Calculated properties

1. the gas-phase dissociative electron attachment e⁻ + SF4Br → SF4⁻ + Br: CCSD(T)//ωB97X-D3(BJ) (remark: not checked against measurements; a species has a lower, rearranged form; the neutral has a lower form) thermochemical reaction threshold ΔE(0 K) -2.33 eV
2. single Mo adatom on fluorinated α-Al2O3(0001), with 15.3 bridging F per nm², no chemical reaction with the support: HSE06+D3(BJ)//r²SCAN+rVV10 (remark: the same calculation in r2SCAN+rVV10 missed its lab check) binding energy relative to the free atom (positive = bound) 0.31 eV
3. pseudomorphically strained V thin film on an adsorbate-free cubic TaN(100) substrate: RPBE (remark: the same calculation in r2SCAN+rVV10 missed its lab check on wetting; includes a change of the substrate itself; a soft, vacancy-free slab, unlike the real crystal; the slab's layers can slide, which moves energies by 0.2 eV) ΔE per atom for adding monolayer 3 from unstrained bulk metal -0.16 eV
4. amorphous InGaZnO4 (cooled at 270 K/ps), O atom (bonded to 1 In, 1 Ga and 1 Zn; to 2 In, 1 Ga and 1 Zn without the defect; 3.99 Å from the defect) at an O vacancy holding two H (charge +2; as one H on metal and a hydroxyl; the missing O was bonded to 2 Ga and 1 Zn; nearest metals Ga at 1.8 Å, Zn at 1.9 Å, Ga at 2.4 Å, In at 2.8 Å and Zn at 3.6 Å): r2SCAN (remark: not checked against measurements; a learned potential made the glass; includes a lasting rearrangement of the glass; without the cell's charged background, about 0.2 eV higher per unit of positive charge; with the core hole its sign may differ) initial-state O 1s core-level binding energy shift relative to the O average in the defect-free film -0.06 eV, defect-induced initial-state shift in the O 1s binding energy of the same atom -0.16 eV
5. monoclinic yttrium aluminum nitride YAl₃N₄ in Cm, No. 8, Cu_Y, ordered alloy, under the most favorable growth conditions for the defect, Δμ_Cu = 0 eV and Δμ_Y = -2.89 eV relative to the elemental phases: r²SCAN with HSE06 band edges (remark: not converged with the cell's size; the host itself is unstable; the chemical potentials are unsure; an unsure finite-size correction; not checked against measurements) formation energy (charge +4, Fermi level at VBM) -1.41 eV
6. 0.25 ML O(hcp)/Ru(0001)-(2×2), Hf atom (bonded to 4 Br, and to O and 2 Ru of the surface) of intact adsorbed HfBr4, adsorbed at an areal density of 0.99/nm²: r²SCAN+rVV10 (remark: partly dissociated, with a bond stretched by over 18%; a bond of the surface opens) minimum bond distance r_min(Hf–Br) 2.49 Å, largest bonded Hf–Br distance 2.93 Å, bond length between adsorbate Hf and surface O 1.92 Å, shortest adsorbate–surface Hf–Ru distance 3.08 Å, d_max(Hf–Ru_surf) 3.11 Å, height h above the top non-H atom of the adsorbate-free slab 1.3 Å
7. α-cristobalite SiO2(101) with 4.9 single silanols per nm², N atom (in a molecule with no bond to the surface; bonded to H, N and C; donating an H bond to O) of intact adsorbed benzotriazole, coverage 0.61 per nm²: r²SCAN ΔSCF on r²SCAN+rVV10 geometries (remark: its lab check passed, but had no case like this) N 1s XPS binding energy referred to the vacuum level of the surface before adsorption and calibrated to a single measured peak 406.74 eV
8. Zn-precovered Ir(111) (15.5 Zn per nm²) with adsorbed C₂H₂, periodic surface cell of 1.03 square nanometres: optB88-vdW//rev-vdW-DF2 (remark: the same calculation in rev-vdW-DF2 missed its lab check on clean surfaces) adsorbate binding energy (negative = attractive) -0.72 eV, coverage-induced change in adsorption energy from the clean surface (positive if weaker) 2.17 eV
9. cubic C in Fd3̄m, No. 227, under equibiaxial tensile strain in the (110) plane, relaxed along the normal: PBEsol average in-plane true stress at 0.8% biaxial strain 9.71 GPa, average in-plane true stress at 2% biaxial strain 23.1 GPa, average in-plane true stress at 4% biaxial strain 42.4 GPa, average in-plane true stress at 6% biaxial strain 58.2 GPa, average in-plane true stress at 8% biaxial strain 70.9 GPa, average in-plane true stress at 10% biaxial strain 80.5 GPa
10. zinc blende GaN doped with 16.7% Dy on the cation sites, fully relaxed, single Ga₄₀Dy₈N₄₈ SQS: PBEsol (remark: not checked against measurements) energy relative to the wurtzite phase 40.5 meV per formula unit
11. gaseous WH2F⁻, quintet, anion of: fluorodihydridotungsten: ωB97X-D3(BJ) zero-point vibrational energy (ZPVE) 0.314 eV
12. amorphous In-Ga mixed oxide with a molar In-to-Ga ratio of 3:1, O atom (bonded to 1 In and 2 Ga; 3.13 Å from the defect) at an O vacancy (charge +2; the missing O was bonded to 2 In and 1 Ga; nearest metals In at 2.5 Å, In at 2.6 Å, Ga at 2.9 Å, Ga at 3.1 Å and In at 3.5 Å): r2SCAN (remark: not checked against measurements; a learned potential made the glass; without the cell's charged background, about 0.2 eV higher per unit of positive charge; with the core hole its sign may differ) initial-state O 1s core-level binding energy shift relative to the O average in the defect-free film 0.23 eV, defect-induced initial-state shift in the O 1s binding energy of the same atom 0.01 eV
13. clean Cu(100), ordered monolayer of the thiol C4H10S (R-SH → RS* + ½ H2, R = butyl), 4.51 molecules per square nanometre, with 2 in the computational cell: BEEF-vdW on rev-vdW-DF2 geometries (remark: this kind of calculation missed its lab check; without the metal adatoms that real thiolates bind; such changes were mostly too negative) WF shift vs. uncoated substrate -1.23 eV
14. gas-phase reaction MoCl4(OiPr) → MoCl4 + OiPr: a collision-limit estimate on PBE0-D3(BJ) (remark: not checked against measurements) upper-bound log10 k(p→∞) at 200 °C, with k in s⁻¹ -6.1, upper-bound log10 k(p→∞) at 300 °C, with k in s⁻¹ -1.7, upper-bound log10 k(p→∞) at 400 °C, with k in s⁻¹ 1.3
15. reaction MoO2(acac)2* → MoO2(CH3C(O)CHC(CH2)O)(acac)* + H* on Mo(321), acac: acetylacetonate: rev-vdW-DF2 carbon-hydrogen distance in the activated complex (bond being broken) 1.40 Å, absolute value of the transition-state imaginary frequency, frozen slab 899 cm-1, q_ads(TS), net Bader charge -3.30 e, E_ZPE(TS) − E_ZPE(IS) -0.11 eV
16. amorphous In-Zn mixed oxide with a molar In-to-Zn ratio of 1:3, O atom (bonded to 2 In and 2 Zn; 3.09 Å from the defect) at an O vacancy holding one H (charge -1; as H on metal; the missing O was bonded to 1 In and 3 Zn; nearest metals In at 1.4 Å, Zn at 1.8 Å, Zn at 2.1 Å, Zn at 2.7 Å and Zn at 3.3 Å): r2SCAN (remark: such values missed their lab check; a learned potential made the glass; it may ionize in a larger cell; metals trap two of the electrons, and in HSE06 such forms are almost never as stable as charge +1; the sign means little, as η is near 1) ¹⁷O NMR quadrupolar coupling parameter C_Q -1.52 MHz, EFG tensor asymmetry 0.91
17. HfCp(NMe2)3 adsorbed on hydroxylated monoclinic ZrO2(-111), with 4.5 bridging OH per nm², coverage 0.75 per nm², intact: ωB97M-V//r²SCAN+rVV10 (remark: not checked against measurements; at best metastable, as a reacted form is lower in r2SCAN+rVV10) electronic adsorption energy ΔE_ads, exothermic negative -1.48 eV
18. H_O (one H on an O site) in amorphous In-Ga-Zn oxide with In:Ga:Zn = 1:1:2, 24 sampled electron trap sites, E_F at the CBM: HSE06 (relaxed in HSE06) (remark: a learned potential made the glass; not checked against measurements) fraction of sites where charge state +1 has the lowest formation energy 100 %
19. β-Si₃N₄ in P6₃/m, No. 176, Pt_Si, N↑ − N↓ equivalent to 1 μB at q = -3 and 0 μB at q = -4: DD-r²SCAN (remark: an unsure charge correction; such values missed their lab check) E_em for electron capture at q = -3 (vertical, if radiative) 0.83 eV, E_abs for electron photoemission to the conduction band from q = -4 (vertical) 3.24 eV, E_em for hole capture at q = -4 (vertical, if radiative) 3.72 eV, vertical excitation energy from the VBM to the defect level, initial charge state -3 6.12 eV
20. third intermediate in the aqueous cleavage of the Si-N bond of Si(OSiH3)(NH2)2-NHSiH3 (a cluster model of silicon oxynitride) by water, 3 further explicit waters, in pure water, associative path; at this point: adduct: ωB97M-V/SMD//B3LYP-D4 Wiberg bond index of the Si–N bond to the leaving group 0.37, central Si atomic charge (IAO) 1.75 e, IAO-derived partial atomic charge on the N being displaced -0.94 e
21. reaction Nb(SiH₃)F₄(g) + e⁻ → Nb(SiH₃)F₃⁺(g) + F(g) + 2e⁻: PBE0-D3(BJ)//ωB97X-D3(BJ) (remark: not checked against measurements; a ground state's spin is unsure) thermochemical reaction threshold ΔE(0 K) 12.96 eV
22. orthorhombic nickel silicide NiSi in Pnma, No. 62, freestanding 1.17 nm thick membrane with (010) surface orientation, made, 7 layers of atoms, upper face decorated with ordered oxygen adatoms (3.5 nm⁻²), J ∥ [100], T = 300 K: r2SCAN (remark: not checked against measurements) ballistic electrical conductance per unit transverse length 7.06 G₀/nm, ballistic conductance per unit area 0.469 ×10¹⁵ S/m², ballistic conductance per area normalized to the bulk value 0.724, conductivity ratio σ/σ_bulk assuming equal, constant relaxation times 0.453, ballistic conductance ratio G/G_clean (same crystallographic direction) 0.785
23. single Si-for-Ni substitution 2.1 Å under the mixed Al–Ni termination of NiAl(110): rev-vdW-DF2 Si height above the topmost atoms of the clean surface -1.78 Å, off-site displacement of Si 0.39 Å, Si–Ni nearest-neighbour distance 2.46 Å, Si–Al nearest-neighbour distance 2.55 Å, Bader charge on Si -1.15 e, maximum displacement of the host atoms 0.42 Å
24. orthorhombic hafnium arsenide HfAs₂ in Pnma, No. 62, structure optimized with r2SCAN, axes chosen so that c > a > b: PBEsol ballistic-limit conductance per cross-sectional area, current crossing the (001) plane 0.0519 ×10¹⁵ S/m², ballistic-limit conductance per cross-sectional area, current crossing the (100) plane 0.102 ×10¹⁵ S/m², ballistic-limit conductance per cross-sectional area, current crossing the (010) plane 0.0653 ×10¹⁵ S/m², ballistic-limit conductance per cross-sectional area, current crossing the (110) plane 0.0773 ×10¹⁵ S/m², ballistic-limit conductance per cross-sectional area, current crossing the (101) plane 0.0902 ×10¹⁵ S/m², ballistic-limit conductance per cross-sectional area, current crossing the (011) plane 0.0643 ×10¹⁵ S/m²